When the reaction Co(C5H5)* + H2 → CoH* + CpH on amorphous HfO2 with 6.7 OH per nm², carrying the product of O-H* + CoCp2 → O-Co(C5H5)* + CpH (1.19 nm² cell) is calculated with r2SCAN+rVV10 (remark: not checked against measurements; one patch of a glass that a learned potential made; the precursor's own reaction is doubtful; the reference surface relaxed to a lower form), the E(adsorbed products) − E(separated reactants) is 0.52 eV, the reaction energy from the separated reactants to the separated products is 1.97 eV and the reaction energy for desorption of the gaseous product is 1.45 eV.